DFT results

compound	space group	case	functional	remark	formation energy [eV/atom]
AgPbSeBr	P4/nmm	-	r²SCAN	doubtful: it includes the strain energy of another functional's geometry	-0.22
InAl5As4Bi2	P3m1, #156	-	r²SCAN	-	-0.31
intermetallic Sr2IrPt3Al4	P-4m2, #115	-	r2SCAN+SOC	-	-0.99
intermetallic Zr2CoZn	P4/mmm, #123	-	LDA	not the ground state; doubtful: it includes the strain energy of another functional's geometry	-0.27
Pd2AgS4 (palladium silver sulfide)	P2/m, #10	-	r²SCAN	-	-0.28
Ag3RuF7 (silver ruthenium fluoride)	Cm, #8	-	LDA	doubtful: it includes the strain energy of another functional's geometry	-1.39
intermetallic LuPd3Au	P1, #1	P1 chemical order, 44% hetero-pairs	HSE06	doubtful: it includes the strain energy of another functional's geometry	-0.79
Zn4P2ClI	R-3m, #166	-	vdW-DF3-opt2	doubtful: it includes the strain energy of another functional's geometry	-0.30
BeCd3TeS3	Amm2, #38	-	PBEsol+D3(BJ)	doubtful: it includes the strain energy of another functional's geometry	-0.60
CaGe2P2	R-3m, #166	-	BEEF-vdW	doubtful: it includes the strain energy of another functional's geometry	-0.44
B5P2AsSb2	Imm2	-	GGA-PBEsol	-	0.08
TiMoMgC (titanium molybdenum magnesium carbide)	P6_3mc, #186	-	LDA	doubtful: it includes the strain energy of another functional's geometry	-0.32
Ni7GeAs2	I4/mmm, #139	-	GGA-PBEsol	-	-0.28
Sn3Ge5S8	Cm, #8	Cm chemical order, 12% hetero-pairs	BLYP	doubtful: it includes the strain energy of another functional's geometry	-0.29
Cd2PCl	R3m, #160	-	PET-OMAD-S (machine-learned potential)	-	-0.33
Cs2MnF2I4	I4/mmm, #139	-	r²SCAN	-	-1.77